Calculated properties

Formula	Space group	System	Theory	Remark	Result
MoMnGaC	P-3m1	(11-20) surface, 5.9 Å film	r²SCAN	-	work function φ 4.03 eV
In5GaSb6(100) slab	C2	20.5 Å slab	GGA-PBEsol	-	surface formation energy 0.45 J m-2
YO(11-20) slab	R-3m	10.7 Å slab	r²SCAN+rVV10	doubtful: it includes the strain energy of another functional's geometry	surface formation energy 1.20 J m-2
anti-PbCl2-type Rb2Te	-	-	WC	-	theoretical direct gap Eg,dir 1.677 eV